crystal; space group; system; theory; remark; result
Cu₂LuO₄; I4₁/a; Cu-site Hg, on 1 of 8 sublattice sites; PBEsol+DMFT; doubtful: the cells may differ in a second way, such as a distortion that only some of them made, so their differences needn't come from the stated change; largest lasting moment of a d shell in the paramagnet 0.453 μB
RuCaBa₂O₆; Fm3̄m; -; PBEsol+DMFT; not the ground state; "largest lasting moment of a d shell in the paramagnet 1.374 μB; largest instantaneous moment of a d shell 2.073 μB; mass enhancement of the quasiparticles 2.157"
Nb3Te; Pm-3n; Li substituting for Nb, 16.7% Li; PBEsol+DMFT; -; "largest lasting moment of a d shell in the paramagnet 0.109 μB; largest instantaneous moment of a d shell 1.796 μB"
Ga₂ZnIr₄Fe; P4/mmm; neutral antisite Ir on the Ga sublattice (site 1 of 2), 32-atom host supercell; PBEsol+DMFT; -; "largest lasting moment of a d shell in the paramagnet 2.925 μB; largest instantaneous moment of a d shell 3.075 μB"
Ti₂NbC₃; P3̄m1; neutral Ti vacancy, 24-atom host supercell; PBEsol+DMFT; -; "largest lasting moment of a d shell in the paramagnet 0.077 μB; largest instantaneous moment of a d shell 1.638 μB"
MoRb₂Cl₄Br₂; I4/mmm; -; PBEsol+DMFT; -; "largest lasting moment of a d shell in the paramagnet 1.858 μB; largest instantaneous moment of a d shell 2.270 μB"
MoAl; Fd-3m; (110) surface, 4.4 Å film; PBEsol+DMFT; -; "largest lasting moment of a d shell in the paramagnet 0.240 μB; largest instantaneous moment of a d shell 1.789 μB; mass enhancement of the quasiparticles 1.169"
CaMg6VO8; P4/mmm; neutral V-on-Mg antisite (site 2 of 3), 32-atom cell; PBEsol+DMFT; -; "largest lasting moment of a d shell in the paramagnet 2.931 μB; largest instantaneous moment of a d shell 3.000 μB"
VMo₃S₆Se₂; Cm; neutral Mo vacancy (next to 2 S and 4 Se), 24-atom host supercell; PBEsol+DMFT; -; "largest lasting moment of a d shell in the paramagnet 0.235 μB; largest instantaneous moment of a d shell 1.794 μB"
AlCo₄Sc; F4̄3m; Co-site Ni, on 1 of 16 sublattice sites; PBEsol+DMFT; -; "largest lasting moment of a d shell in the paramagnet 0.420 μB; largest instantaneous moment of a d shell 1.478 μB"
HfZr2Ti3Sn3; Amm2; -; PBEsol+DMFT; -; "largest lasting moment of a d shell in the paramagnet 0.187 μB; largest instantaneous moment of a d shell 1.673 μB; mass enhancement of the quasiparticles 1.155"
LaCoAs2; P4/nmm; neutral Co vacancy, 32-atom cell; PBEsol+DMFT; -; "largest lasting moment of a d shell in the paramagnet 0.512 μB; largest instantaneous moment of a d shell 1.482 μB"
Ni₇V; Fm3̄m; -; PBEsol+DMFT; -; "largest lasting moment of a d shell in the paramagnet 0.343 μB; largest instantaneous moment of a d shell 1.940 μB"
CrPt3; I4/mmm; Co substituting for Pt (site 1 of 2), 1 in 24; PBEsol+DMFT; -; "largest lasting moment of a d shell in the paramagnet 3.407 μB; largest instantaneous moment of a d shell 3.683 μB"
Cr2FeGaN; P4/mmm; neutral Ga-on-Cr antisite, 30-atom cell; PBEsol+DMFT; -; "largest lasting moment of a d shell in the paramagnet 2.265 μB; largest instantaneous moment of a d shell 2.913 μB"
PtLi₈O₆; R3̄; Li-site Mn (12-fold site), with 12.5% manganese; PBEsol+DMFT; -; "largest lasting moment of a d shell in the paramagnet 3.893 μB; largest instantaneous moment of a d shell 3.976 μB"
γ′-Co₃Ta; -; -; PBEsol+DMFT; -; "largest lasting moment of a d shell in the paramagnet 0.213 μB; largest instantaneous moment of a d shell 1.439 μB"
(100)-oriented B19 AuTi martensite surface; -; 18.4 Å slab; PBEsol+DMFT; -; "largest lasting moment of a d shell in the paramagnet 0.760 μB; largest instantaneous moment of a d shell 1.808 μB; mass enhancement of the quasiparticles 1.618"
CoNiAl6; R3m; (11-20) surface, 4.1 Å film; PBEsol+DMFT; -; "largest lasting moment of a d shell in the paramagnet 1.394 μB; largest instantaneous moment of a d shell 1.772 μB; mass enhancement of the quasiparticles 2.850"
FeSc₂C₂; C2/m; Fe-site Ni, on 1 of 6 sublattice sites; PBEsol+DMFT; -; "largest lasting moment of a d shell in the paramagnet 0.590 μB; largest instantaneous moment of a d shell 1.804 μB"
Rh₃Cr; Pm3̄m; -; PBEsol+DMFT; -; "largest lasting moment of a d shell in the paramagnet 1.960 μB; largest instantaneous moment of a d shell 2.817 μB"
Al₂Fe; Fddd; -; PBEsol+DMFT; -; "largest lasting moment of a d shell in the paramagnet 0.065 μB; largest instantaneous moment of a d shell 1.673 μB"
RhFe₄Cr; F4̄3m; neutral antisite Fe on the Rh sublattice, 24-atom host supercell; PBEsol+DMFT; -; "largest lasting moment of a d shell in the paramagnet 2.222 μB; largest instantaneous moment of a d shell 2.630 μB"
PtCo₂Fe; P4/mmm; Fe-site Zn, with 25% zinc; PBEsol+DMFT; -; "largest lasting moment of a d shell in the paramagnet 2.441 μB; largest instantaneous moment of a d shell 2.727 μB"
MnO2; Fd-3m; neutral Mn vacancy, 24-atom cell; PBEsol+DMFT; not the ground state; "largest lasting moment of a d shell in the paramagnet 2.920 μB; largest instantaneous moment of a d shell 3.142 μB"
(0001)-oriented In₂Ti₃ surface; R3̄m; 14.6 Å slab; PBEsol+DMFT; -; "largest lasting moment of a d shell in the paramagnet 0.502 μB; largest instantaneous moment of a d shell 1.775 μB; mass enhancement of the quasiparticles 1.394"
MnCdBr₄; R3̄m; Mn-site Au, on 1 of 4 sublattice sites; PBEsol+DMFT; -; "largest lasting moment of a d shell in the paramagnet 4.875 μB; largest instantaneous moment of a d shell 4.887 μB"
PdBr3; C2/m; sheet, 1 layer; PBEsol+DMFT; -; "largest lasting moment of a d shell in the paramagnet 0.465 μB; largest instantaneous moment of a d shell 1.050 μB"
CuRu₄Ta₃; Pmmm; neutral Cu vacancy, 32-atom host supercell; PBEsol+DMFT; -; "largest lasting moment of a d shell in the paramagnet 0.079 μB; largest instantaneous moment of a d shell 1.492 μB"
VSr₃N₃; Cmcm; neutral N self-interstitial, 28-atom host supercell; PBEsol+DMFT; -; "largest lasting moment of a d shell in the paramagnet 0.797 μB; largest instantaneous moment of a d shell 1.681 μB"
Cu₂Pd₅Sb; Fmmm; Sb-site Ga, on 1 of 4 sublattice sites; PBEsol+DMFT; -; "largest lasting moment of a d shell in the paramagnet 0.022 μB; largest instantaneous moment of a d shell 0.642 μB"
rhombohedral vanadium sesquioxide; -; -; PBEsol+DMFT; -; "largest lasting moment of a d shell in the paramagnet 1.084 μB; largest instantaneous moment of a d shell 1.886 μB"